First-principles data

rhombohedral NiO (nickel oxide) in R$\bar{3}$m, uniaxial [11$\bar{2}$0] strain of -2% by PBEsol (remark: doubtful) => hole eff. mass (directional harmonic avg.) 0.806 m_e; vs experiment: unstrained NiO (rocksalt, Fm-3m): hole mass 6 m_e